Computed values

With PBE+D3(BJ), we obtain for Pt₃SSe₅ (P3m1, No. 156) ((0001) in-plane biaxial strain of +1%) an average volume per atom of 19.4 Å^3/atom.
Calculations on PtCd₂ (Fm3̄m, No. 225) with PBEsol yield a B0 of 98 GPa.
Calculations on B2 CaCd (Pm3̄m, No. 221) with PBE yield a near-Fermi-level density of states (DOS, window half-width ≈ 0.2 eV) of 0.644 states/eV per atom.
With PBEsol, we obtain for AuMnS₂ (R3̄m, No. 166) a near-Fermi-level density of states (DOS, window half-width ≈ 0.4 eV) of 0.374 states/eV per atom and a maximum site-projected spin moment of 1.868 Bohr magnetons.
Calculations on SnSiO₄ (Cmmm, No. 65) (in the TiSiO₄ lattice) with LDA yield a calculated direct band gap of 3.391 eV.
Calculations on In8MoSSe6 (P3m1) with rVV10 yield a near-Fermi-level density of states (DOS, window half-width ≈ 0.4 eV) of 0.317 states/eV per atom.
Calculations on GeSiC₂ (R3m, No. 160) with PET-MAD-S 1.6+D3(BJ) (machine-learned potential) yield a formation energy from the elements of -0.01 eV/atom.
With PBEsol, we obtain for LiAu (R-3m) a near-Fermi-level density of states (DOS, window half-width ≈ 0.2 eV) of 0.287 states/eV per atom, an average Fermi velocity of 10.16 10⁵ m/s and a total energy with respect to the P2/m structure of 58.14 meV per atom.
With rVV10, we obtain for ZrPdS₄ (P2/m, No. 10) ((100) in-plane biaxial strain of +2.4%) a lattice parameter a of 5.513 Å, a b lattice parameter of 3.758 Å, a unit-cell edge length c of 6.190 Å, a mass per unit volume of 4.221 g/cm3, an average distance from each atom to its closest neighbor of 2.505 Å and a shortest Pd nearest-neighbour distance of 2.479 Å.
With HSE06, we obtain for HfSiO4 (Cmmm) a calculated direct band gap of 3.463 eV.
Calculations on Cu (Fm-3m) with PBEsol yield a lattice parameter a of 3.567 Å, a mass per unit volume of 9.303 g/cm3 and an average distance from each atom to its closest neighbor of 2.522 Å. Experimentally, it has a = 3.61 Å (fcc, 298 K) and a density of 8.94 g/cm³ (ccp, 293 K).
Calculations on Ge₂BiIn₃Te₈ (Pm, No. 6) with revTPSS (remark: doubtful: it includes the strain energy of another functional's geometry) yield a formation energy from the elements of -0.06 eV/atom.
Calculations on Li₅InN₂Te (P4/mmm, No. 123) with rSCAN yield a CBM effective mass of 0.24 m_0.
Calculations on Ga8TeSe7 (P3m1) with PET-OMat-S+D3(BJ) (machine-learned potential) yield an elastic stiffness c44 of 9.00 GPa.
Calculations on a sheet of In₄TeSSe₂ with PBE+D4 yield a calculated bandgap energy of 1.35 eV.
Calculations on W2Mo2SeTe7 (Pm) with r2SCAN+rVV10 yield an average volume per atom of 25.5 Å^3/atom.
With SevenNet-l3i5 (machine-learned potential), we obtain for MgCdTe₂ (R3m, No. 160) a lowest zone-centre optic mode frequency (negative when imaginary) of 30.78 1/cm.
With PBE, we obtain for RuTaNbO₆ (C2/m, No. 12) (remark: doubtful: it includes the strain energy of another functional's geometry) a formation energy from the elements of -2.16 eV/atom.
With MACE-MPA-0 (machine-learned potential), we obtain for Cd₂HfTiO₆ (R3, No. 146) a formation energy from the elements of -2.50 eV/atom.
Calculations on Al₄C₂Si (R3m, No. 160) with PBE yield a formation energy from the elements of 0.18 eV/atom.
Calculations on Mg₂CdZnSe₄ (P4/mmm, No. 123) with PBEsol (remark: without LO-TO splitting) yield a maximum zone-center phonon frequency (no LO-TO splitting) of 212 1/cm.
Calculations on B20 FeSi with LDA (remark: doubtful: it includes the strain energy of another functional's geometry) yield a formation energy from the elements of -0.53 eV/atom. When it is measured, the formation enthalpy is -19 kcal/mol (298 K).
Calculations on Cu₃CoNi₂P₃ (Amm2, No. 38) ((010) in-plane biaxial strain of -0.5%) with PBE+rVV10L (remark: doubtful: it includes the strain energy of another functional's geometry) yield an E(ε) − E(0) of -0.060 meV per atom.
With PBE, we obtain for InGaAl2Sb4 (P-4m2) (-2% uniaxial strain along [110]) an E(ε) − E(0) of 1.925 meV per atom and a uniaxial stress (tension positive) of -0.942 GPa.